Simulation summary

## Rb2MgHF3 (Immm), (1 0 0)-oriented surface, 10.1 Å film
PBEsol results
VBM depth below vacuum: 4.61 eV

## Mo4S4SeTe3 (Cm), neutral Te-on-S antisite defect (site 2 of 4), 24-atom cell, from the pure elements
rev-vdW-DF2 results
E_form: 1.13 eV

## SnAl4O7 (Pmn2_1)
PBE0 results
calculated largest eigenvalue gap in the neighborhood of the Fermi level: 5.397 eV
calculated E_gap (HOMO-LUMO): 5.397 eV

## RbCuO2 (C2/c), Cs substituting for Rb, 1 in 8
PBEsol results
substitutional energy: 0.00 eV